Task: estimate the hybrid DFT (HSE06) result for an osmium substitutional on aluminum in 2H-aluminum nitride (charge 0, spin 1/2, about Cs symmetry, nucleus: Al with 4 N at 1.88 to 1.91 Å, 3.25 Å from the atom with the most spin) (remark: the isotropic part lacks core polarization).
Answer: isotropic ²⁷Al hyperfine coupling a 11.2 MHz and axial ²⁷Al hyperfine coupling b (A∥ = a + 2b) 0.72 MHz

Q: What does DD-PBE0 on HSE06 geometries give for N on O's site next to a vacancy of Al in θ-Al2O3 (C2/m) (charge -1, spin 1/2, on the Al site with 4 O at a mean 1.77 Å and the O site with 3 Al at a mean 1.79 Å, about C1 symmetry, nucleus: Al with 3 O at 1.74 to 1.78 Å and 1 N at 1.89 Å, 1.89 Å from the atom with the most spin) (remark: this charge is never the stable one; the isotropic part lacks core polarization)?
A: The isotropic ²⁷Al hyperfine coupling a is -17.3 MHz and the axial ²⁷Al hyperfine coupling b (A∥ = a + 2b) is 2.27 MHz.